Computed values

| Formula | System | Theory | Remark | Bader charge of the reacting O atom at the transition state [e] | Bader charge of the reacting H atom at the transition state [e] | Bader charge of the reacting Ge atom at the transition state [e] | Bader charge of the reacting C atom at the transition state [e] |
|---|---|---|---|---|---|---|---|
| low-cristobalite SiO2(101) carrying 4.9 single (Q³) SiOH groups per 100 Å² | reaction O-H* + GeMe4 → O-GeMe3* + CH4 (first ligand exchange), periodic cell with a 1.63 nm² cross section | r2SCAN+rVV10 | charges from the smooth valence density | -1.53 | 0.21 | 1.59 | -0.23 |